Calculated properties

Q: What does MS0 give for the (10-10) face of Al3RhNb2 (space group P63/mmc) (t_film = 13.5 Å) (remark: doubtful: it includes the strain energy of another functional's geometry)?
A: The surface energy σ is 2.0 J m⁻².